Calculated properties

Pt2GeSi in P21/c, (001) surface, 7.3 Å film
functional: r2SCAN+rVV10
electronic density of states near the Fermi level (within about 0.2 eV): 0.334 states/eV per atom

SrSi2 in I4_1/amd, tetragonal, (110) slab, 7.7 Å thick layer
functional: LDA
electronic density of states near the Fermi level (within about 0.2 eV): 0.462 states/eV per atom

hcp Cu in P6_3/mmc, hexagonal, (0001) slab, 10.6 Å thick layer
functional: PBE+D3(BJ)
electronic density of states near the Fermi level (within about 0.2 eV): 0.344 states/eV per atom

TaMo3N4, (10-10)-oriented slab, about 7 Å thick, with arsenic in place of the outermost nitrogen
functional: PBEsol
electronic density of states near the Fermi level (within about 0.2 eV): 0.633 states/eV per atom

PbSn in Pmma, (001) surface, 13.4 Å film
functional: WC
electronic density of states near the Fermi level (within about 0.2 eV): 0.708 states/eV per atom

CaF2-type NiSi2, (110) slab, 11.5 Å thick layer
functional: PBEsol
electronic density of states near the Fermi level (within about 0.2 eV): 0.262 states/eV per atom

B1 HfN, (001) slab, 11.3 Å thick layer
functional: PW91
electronic density of states near the Fermi level (within about 0.2 eV): 0.326 states/eV per atom

Fe3Sn in Fm-3m, cubic, (110) slab, 6.3 Å thick layer
functional: PBEsol
electronic density of states near the Fermi level (within about 0.2 eV): 0.964 states/eV per atom
degree of spin polarisation around EF: -43.63 %
maximum spin magnetic moment on a single atom: 2.538 μ_B

Ni in Fm-3m, (001) surface, 13.9 Å film
functional: PBEsol
electronic density of states near the Fermi level (within about 0.2 eV): 1.689 states/eV per atom
degree of spin polarisation around EF: -79.84 %
maximum spin magnetic moment on a single atom: 0.708 μ_B

BaAl4 in I4/mmm, tetragonal, (100) slab, 9.2 Å thick layer
functional: PBE
remark: doubtful
electronic density of states near the Fermi level (within about 0.2 eV): 0.489 states/eV per atom

Zr2CN in P4/mmm, (110) surface, 7.0 Å film
functional: WC
electronic density of states near the Fermi level (within about 0.2 eV): 0.284 states/eV per atom

CoGa2 in P4/mmm, tetragonal, (001) slab, 17.1 Å thick layer
functional: vdW-DF-cx
electronic density of states near the Fermi level (within about 0.2 eV): 0.570 states/eV per atom

Y2PtZn in P4/mmm, tetragonal, (110) slab, 12.6 Å thick layer
functional: r²SCAN
electronic density of states near the Fermi level (within about 0.2 eV): 0.622 states/eV per atom

V2STe2 in P-6m2, (11-20) surface, 3.8 Å film
functional: PBEsol
electronic density of states near the Fermi level (within about 0.2 eV): 0.875 states/eV per atom
degree of spin polarisation around EF: 99.99 %
maximum spin magnetic moment on a single atom: 2.263 μ_B

W2Mo5 in R-3m, (0001) surface, 12.7 Å film
functional: PBEsol
electronic density of states near the Fermi level (within about 0.2 eV): 0.785 states/eV per atom

body-centered cubic V, (110) slab, 12.7 Å thick layer
functional: r²SCAN
electronic density of states near the Fermi level (within about 0.2 eV): 1.599 states/eV per atom

VN in F-43m, (110) surface, 13.8 Å film
functional: r2SCAN+rVV10
electronic density of states near the Fermi level (within about 0.2 eV): 0.763 states/eV per atom

VSe in P63/mmc, (10-10) surface, 15.8 Å film
functional: PBEsol
electronic density of states near the Fermi level (within about 0.2 eV): 1.061 states/eV per atom
degree of spin polarisation around EF: 49.78 %
maximum spin magnetic moment on a single atom: 1.758 μ_B

white tin (Sn)
functional: LDA
electronic density of states near the Fermi level (within about 0.2 eV): 0.483 states/eV per atom
mean Fermi speed: 12.50 10⁵ m/s

HfPtGe2 in Pmn2_1, orthorhombic, (100) slab, 5.7 Å thick layer
functional: r2SCAN+rVV10+SOC
remark: doubtful
electronic density of states near the Fermi level (within about 0.2 eV): 0.277 states/eV per atom

Au3CuSn4 in C2/m, (100) surface, 16.1 Å film
functional: PBE
electronic density of states near the Fermi level (within about 0.2 eV): 0.443 states/eV per atom

CuTiGe in Cmcm, orthorhombic, (100) slab, 5.6 Å thick layer
functional: PBEsol
electronic density of states near the Fermi level (within about 0.2 eV): 0.822 states/eV per atom

hcp Pd in P6_3/mmc, hexagonal, (0001) slab, 11.4 Å thick layer
functional: PW91
electronic density of states near the Fermi level (within about 0.2 eV): 2.418 states/eV per atom

PdNiSi2 in Pmn2_1, orthorhombic, (010) slab, 16.1 Å thick layer
functional: vdW-DF2
electronic density of states near the Fermi level (within about 0.2 eV): 0.385 states/eV per atom